Crystal  Symmetry  Case  Functional  Ionization energy [eV]  measured
zinc-blende GaAs  F-43m  (110) surface, 16.1 Å film  DFT-PBEsol  4.92  ionisation energy 5.49 eV ((110) face, photothreshold)
HZO  Pc  (0 1 0)-oriented surface, 10.1 Å thick layer  SCAN  7.41  -
Pb₂SSe  P4mm  (1 1 0)-oriented surface, 9.2 Å thick layer  DFT-HSE06  4.75  -
Al₂NP  P3m1  (112̄0)-oriented surface, 7.0 Å thick layer  DFT-HSE06  5.81  -
m-gallium(II) telluride  -  2D sheet, layer number N = 1  PBE+D3(BJ)  4.96  GaTe (C2/m): ionisation energy 4.95 eV
TaVO5  P21/m  (001) surface, 12.4 Å film  DFT-PBEsol  5.87  -
lanthanum lutetium oxide  P3m1  (112̄0)-oriented surface, 3.8 Å thick layer  DFT-HSE06  5.51  -
disilicon dinitride oxide  -  film with its surfaces parallel to the (010) planes, thickness of about 8 Å, with substitution of the outermost N by P  HSE06@PBE  5.94  -